[BLYP] α-NiMoO4, (100) plane strained biaxially by +2.4%: net magnetic moment = 0.33 μB per atom
[MACE-MPA-0 (machine-learned potential)] antiperovskite Cu4N: bulk modulus = 143 GPa
[v2-sregTM] Na2ScBiSe2S2 in P2/m, +1.5% biaxial strain parallel to (001), zero out-of-plane strain: calculated smallest direct gap = 2.034 eV
[r2SCAN] Ag3Cu5 in Cm: density = 9.638 g/cm³, mean distance to the nearest neighbour = 2.561 Å, lattice constant a = 17.33 Å, lattice constant b = 2.732 Å, lattice constant c = 4.677 Å, β of the conventional cell = 93.53 °